Calculated properties

LAK on r²SCAN geometries run on amorphous InGaZnO4 (cooled at 3 K/ps), Ga atom (bonded to 5 O; 3.75 Å from the defect) at interstitial H (charge -1; as a hydroxyl; nearest metals Ga at 2.2 Å, In at 2.5 Å, Zn at 2.6 Å, Ga at 2.7 Å and Ga at 2.8 Å) (remark: such values missed their lab check; a learned potential made the glass; it may ionize in a larger cell; metals trap two of the electrons, and in HSE06 such forms are almost never as stable as charge +1; includes a lasting rearrangement of the glass) finished: nuclear quadrupole coupling constant C_Q of ⁷¹Ga = -15.6 MHz